First-principles data

Q: What does HSE06+D3(BJ) give for GdSI (Pmmn)?
A: The calculated energy gap is 3.18 eV.